Simulation summary

When the (11-20) surface of Sc4GaC2Bi (P-6m2) (8.4 Å film) is calculated with PBEsol, the electronic density of states near the Fermi level (within about 0.2 eV) is 0.388 states/eV per atom. When an AlHf8(101) slab (I4/mmm) (7.8 Å thick film) is calculated with TASK, the electronic density of states near the Fermi level (within about 0.2 eV) is 0.975 states/eV per atom. We ran mBEEF on a Ru3V(0001) slab (P63/mmc) (8.4 Å thick film) and found that its electronic density of states near the Fermi level (within about 0.2 eV) is 0.927 states/eV per atom. We ran HSE06 on a C2TaV(100) slab (C2/m) (12.9 Å thick film) and found that its electronic density of states near the Fermi level (within about 0.2 eV) is 0.303 states/eV per atom. We ran HSEsol on an As3Y2Zr(110) slab (I4/mmm) (11.3 Å thick film) and found that its electronic density of states near the Fermi level (within about 0.2 eV) is 0.242 states/eV per atom. When a Cu7Rh3(110) slab (C2/m) (10.5 Å thick film) is calculated with HISS, the electronic density of states near the Fermi level (within about 0.2 eV) is 0.349 states/eV per atom. We ran PBEsol on Hf2TaNbGe2 (Immm) and found that its electronic density of states near the Fermi level (within about 0.2 eV) is 0.473 states/eV per atom. We ran HSE06 on a C3Hf2Zr2(001) slab (P-1) (5.6 Å thick film) and found that its electronic density of states near the Fermi level (within about 0.2 eV) is 0.480 states/eV per atom.